Simulation summary

| crystal | symmetry | method | result |
|---|---|---|---|
| In6Pd2Rh | P-3m1 | r2SCAN | mean net atomic charge of Rh from Bader analysis -1.02 e; mean net atomic charge of Pd from Bader analysis -0.93 e; mean net atomic charge of In from Bader analysis 0.48 e |
| AgBaClTe | P4/nmm | r2SCAN+rVV10 | mean net atomic charge of Ag from Bader analysis 0.09 e; mean net atomic charge of Ba from Bader analysis 1.51 e; mean net atomic charge of Te from Bader analysis -0.80 e; mean net atomic charge of Cl from Bader analysis -0.80 e |
| As4HfNiPd3Zr2 | Pm | r2SCAN | mean net atomic charge of Hf from Bader analysis 1.76 e; mean net atomic charge of Zr from Bader analysis 1.65 e; mean net atomic charge of Ni from Bader analysis -0.13 e; mean net atomic charge of Pd from Bader analysis -0.51 e; mean net atomic charge of As from Bader analysis -0.85 e |
| GeNi2Zn | P4/mmm | r2SCAN | mean net atomic charge of Ni from Bader analysis -0.18 e; mean net atomic charge of Zn from Bader analysis 0.36 e; mean net atomic charge of Ge from Bader analysis 0.01 e |